Crystal	Space group	Case	Theory	Result
AlSbSe3	Cmc2_1	-	HSE06+D3	calculated band gap Eg 1.9 eV
MnSe4Zr2 (201)	C2/m	-	r²SCAN	workfunction 4.4 eV
LiO5SiTa	P2_1/c	-	G0W0 with spin-orbit coupling	calculated band gap Eg 6.4 eV
SScTe	Cmcm	-	r2SCAN+rVV10	volume per atom 25 Å3/atom
Be2Co3Lu (10-10)	P6/mmm	-	r²SCAN	E_surf 2.2 J/m²
AsCa4OSb	I4mm	-	HSE	phonon thermal conductivity along a at 300 K from the BTE with HSE06 force constants 3.95 W m⁻¹ K⁻¹; κph,b (300 K, HSE06 BTE) 3.95 W m⁻¹ K⁻¹; lattice thermal conductivity along the c axis at 300 K (BTE, HSE06) 2.59 W m⁻¹ K⁻¹; phonon mean free path at 50% cumulative lattice thermal conductivity at 300 K (BTE, HSE06) 31.5 nm; average lattice thermal conductivity without isotope scattering at 300 K from the Boltzmann transport equation using HSE06 3.52 W m⁻¹ K⁻¹; four-phonon scattering fraction for heat-carrying phonons at 300 K (BTE, HSE06) 9.4 %
Ba2O6TeZn	Fm-3m	temperature: 300	HSE	phonon thermal conductivity in the direction of highest conductivity at 300 K from HSE06 Boltzmann transport calculations 3.76 W m⁻¹ K⁻¹; average lattice thermal conductivity without isotope scattering at 300 K from the Boltzmann transport equation using HSE06 3.78 W m⁻¹ K⁻¹; four-phonon scattering fraction for heat-carrying phonons at 300 K (BTE, HSE06) 15.5 %; phonon mean free path at 50% cumulative lattice thermal conductivity at 300 K (BTE, HSE06) 9.9 nm; phonon thermal conductivity along a at 300 K from the BTE with HSE06 force constants 3.76 W m⁻¹ K⁻¹; κph,b (300 K, HSE06 BTE) 3.76 W m⁻¹ K⁻¹
defect chalcopyrite cadmium gallium telluride	-	-	r²SCAN	bulk elastic modulus 30 GPa